First-principles data

The reaction N-H* + Ru(PhEt)(Et-chd) → N-Ru(Et-chd)(PhEt·H)* (Ru(PhEt)(Et-chd) = (1-ethyl-1,4-cyclohexadiene)(ethylbenzene)ruthenium) at a full inhibitor layer of acetylacetone (enol) (bound by Hacac + NH2* → C5H7O2* + NH3; 3.4 per nm²), less one molecule per cell, on amorphous Si3N4 with surface densities of 4.3 NH2 and 4.3 NH per nm² (1.16 nm² cell) was studied in r2SCAN+rVV10 (remark: one patch of a glass that a learned potential made; the slab has a lower form), where its net Bader charge of the reacting N atom at the TS equals -1.73 e, its net Bader charge of the reacting H atom at the TS equals 0.25 e, its net Bader charge of the reacting Ru atom at the TS equals 0.71 e and its net Bader charge of the reacting C atom at the TS equals -0.10 e.